## In3Ga4Sb7 (space group R3m)
HSE06 results
theoretical energy band gap: 0.18 eV

## SnGe2Se6 (space group C2/c)
PBEsol results
remark: doubtful
⟨ε∞⟩: 9.255
directionally averaged long-wavelength refractive index: 3.042

## Sr3InO (space group Pm-3m), +1% isotropic strain within the (001) plane
r2SCAN results
volume per atom: 28.3 Å^3/atom

## Ga3Al3As4Sb2 (space group Cm)
r2SCAN results
ρ: 4.634 g/cm³
average distance from each atom to its closest neighbor: 2.490 Å
unit-cell parameter a: 15.33 Å
lattice constant b: 4.118 Å
unit-cell parameter c: 9.841 Å
conventional-cell β: 106.0 degrees

## GeSi3 (space group R-3), [0001] axis strained uniaxially by -0.5%
PBEsol results
volume per atom: 18.5 Å^3/atom

## SnTe (space group Pnma), at 3 GPa
r2SCAN+rVV10 results
unit-cell parameter a: 11.92 Å
lattice constant b: 4.348 Å
unit-cell parameter c: 4.533 Å
ρ: 6.966 g/cm³
average distance from each atom to its closest neighbor: 2.923 Å
smallest first-neighbour distance of tin: 2.923 Å
observed: SnTe (cubic, Fm-3m) at ambient pressure: density = 6.472 g/cm³ (single crystal, 80 K)

## MgCdZn5Te7 (space group R3m)
HSE06 results
ρ: 5.271 g/cm³
average distance from each atom to its closest neighbor: 2.688 Å
unit-cell parameter a: 4.410 Å
unit-cell parameter c: 76.12 Å
mean distance d_avg of the 4 nearest atoms from the Te site: 2.708 Å

## TiPtS2Se2 (space group P3m1), uniaxially strained by -3% along [1-100], zero transverse strain
rVV10 results
wavenumber of the lowest-lying optical phonon at the Brillouin zone centre (negative if imaginary): 32.29 cm^-1

## InAl4P5 (space group Imm2)
PBEsol results
volume per atom: 21.3 Å^3/atom

## Sc2GaAl (space group Fm-3m)
MS-B86bl results
volume per atom: 19.3 Å^3/atom

## Ag2Pt5Cu (space group I4/mmm)
r2SCAN results
intrinsic resistivity at 300 K: 7.9 μΩ cm

## Cs2KRhCl6 (space group Fm-3m)
PET-MAD-S 1.6 (machine-learned potential) results
remark: without LO-TO splitting
highest phonon wavenumber at q = 0 (without LO–TO splitting): 316 cm^-1

## Ti4Si3Ge (space group Cmmm)
PET-MAD-S 1.6 (machine-learned potential) results
Voigt–Reuss–Hill shear modulus: 44.88 GPa
modulus of elasticity (Hill average): 120.7 GPa
Poisson's ratio (Hill): 0.345
longitudinal sound velocity vl (polycrystalline): 6.242 km/s
vt (polycrystal): 3.036 km/s
ΘD (elastic): 413.2 K

## Rb2MoO2S2 (space group C2/c)
HSE12s results
theoretical min. direct gap: 3.344 eV

## BeMg3SeTeS2 (space group Cm), [010] axis strained uniaxially by -0.8%
GLLB-SC results
theoretical min. direct gap: 4.545 eV

## WTi2Si6 (space group C222)
r2SCAN results
ΔHf: -0.46 eV/atom